Relaxed structures from a DFT study of the reaction CH* → C* + H* on Rh(211) precovered with 5.6 C per nm²

They can include metastable forms and reference structures, such as a clean host or a free molecule. Learned potentials proposed many of the starting structures, and made any amorphous part.

A slab (C6Rh72), relaxed in rev-vdW-DF2 with the first 36 atoms held:
78
Lattice="10.4379 0 0 -2.0876 10.227 0 0 0 22.5" pbc="T T F"
Rh 9.394 0.852 6
Rh 7.307 2.557 6
Rh 5.219 4.261 6
Rh 3.131 5.966 6
Rh 1.044 7.67 6
Rh -1.044 9.375 6
Rh 3.479 0 6.778
Rh 1.392 1.704 6.778
Rh -0.696 3.409 6.778
Rh 7.654 5.114 6.778
Rh 5.567 6.818 6.778
Rh 3.479 8.523 6.778
Rh 5.915 0.852 7.556
Rh 3.827 2.557 7.556
Rh 1.74 4.261 7.556
Rh -0.348 5.966 7.556
Rh 8.002 7.67 7.556
Rh 5.915 9.375 7.556
Rh 0 0 8.334
Rh 8.35 1.704 8.334
Rh 6.263 3.409 8.334
Rh 4.175 5.114 8.334
Rh 2.088 6.818 8.334
Rh 0 8.523 8.334
Rh 2.436 0.852 9.112
Rh 0.348 2.557 9.112
Rh 8.698 4.261 9.112
Rh 6.611 5.966 9.112
Rh 4.523 7.67 9.112
Rh 2.436 9.375 9.112
Rh 6.959 0 9.89
Rh 4.871 1.704 9.89
Rh 2.783 3.409 9.89
Rh 0.696 5.114 9.89
Rh -1.392 6.818 9.89
Rh 6.959 8.523 9.89
Rh 9.388 0.843 10.62
Rh 7.285 2.527 10.639
Rh 5.221 4.264 10.613
Rh 3.111 5.938 10.64
Rh 1.033 7.663 10.62
Rh -1.049 9.372 10.621
Rh 1.38 1.686 11.423
Rh 9.727 3.381 11.415
Rh 7.643 5.098 11.423
Rh 5.55 6.798 11.419
Rh 3.452 8.503 11.411
Rh 1.371 10.207 11.424
Rh 5.885 0.839 12.201
Rh 3.814 2.543 12.166
Rh 1.739 4.234 12.199
Rh -0.356 5.912 12.194
Rh 7.962 7.628 12.18
Rh 5.868 9.354 12.175
Rh 6.314 3.412 13.004
Rh 4.177 5.182 13.035
Rh 2.164 6.814 13.049
Rh -0.003 0.052 13.074
Rh 8.32 1.78 13.058
Rh 0.019 8.519 13.09
Rh 0.334 2.594 13.706
Rh 2.454 9.36 13.697
Rh 2.397 0.794 13.797
Rh 4.525 7.655 13.761
C 8.546 0.041 13.906
C 4.584 3.463 13.878
Rh 8.7 4.207 13.88
Rh 6.55 5.983 13.869
C 0.44 6.701 13.94
C 8.602 8.482 13.904
Rh 4.88 1.652 14.684
Rh 2.753 3.389 14.677
Rh 0.762 4.961 14.653
Rh 4.697 10.186 14.657
Rh 6.852 8.529 14.762
Rh -1.347 6.825 14.86
C 7.844 5.376 15.083
C 3.077 1.608 15.33
